Calculated properties

Within HSE06, LuPaZrO₆ (lutetium protactinium zirconium oxide) [C2/c, #15] is found to have a volume per atom of 12.1 Å³/atom.
Within r2SCAN, Sc₆SeS₅ [C2/m, #12] is found to have a magnetic moment of 0.00 μB/atom.
Within r2SCAN, Bi2Si2O7 [Aea2] is found to have a formation enthalpy of -2.25 eV/atom.
Within HSE06, As₁₈H₁₆S₂₂ [P-1, #2] is found to have a calculated minimum direct band gap of 2.83 eV.